Simulation summary

Formula; Space group; Case; Method; Remark; Result
Ti4HfCN4; R3m; -1.5% biaxial strain in the (0001) plane; DFT-PBEsol; -; "lattice constant a 2.992 Å; lattice constant c 37.44 Å; density 7.517 g/cm³; mean distance to the nearest neighbour 2.120 Å; shortest distance from Hf to its first shell of neighbours 2.183 Å; longest distance from Hf to its first shell of neighbours 2.190 Å"
realgar (AsS); P21/c; +5.4% shear strain between [010] and [001]; rev-vdW-DF2; -; "hole mass (harmonic mean over directions) 1.203 m_e; energy relative to the unstrained cell 3.211 meV/atom; shear stress 0.774 GPa"
Sr2HfTiO6; Amm2, orthorhombic; +3% biaxial strain in the (100) plane; DFT-r2SCAN; -; "energy relative to the unstrained cell 17.80 meV/atom; mean in-plane stress, positive in tension 6.620 GPa"
BaSbCl; Cc, monoclinic; +1.5% uniaxial strain along [010], other dimensions held; SevenNet-0+D3(BJ) (machine-learned potential); doubtful: it relaxed to a cell whose proportions differ from the given one's by over 8%; "energy relative to the unstrained cell 0.787 meV/atom; uniaxial stress, positive in tension 0.475 GPa"